Calculated properties

clean W(110) surface, surface W atom (bonded to 10 W, and to Br of the adsorbate; level with the adsorbate-free surface's top heavy atom; one of 2 alike) beside reacted HBr (split into Br (on W) and H (on W)), at a coverage of 0.88/nm²; r2SCAN on r2SCAN+rVV10 geometries (remark: other products may be lower); Bader charge of W (ground state): 0.09 e; Bader charge of W (with the core hole, counting its charge): -0.48 e